Computed values

| Formula | Symmetry | System | Theory | net spin moment [Bohr magnetons per atom] |
|---|---|---|---|---|
| Co-Ni-Cu-Sn compound CoNi3Cu2Sn2 | No. 6 | +1.6% (010) biaxial strain | GGA-PBEsol | 0.1 |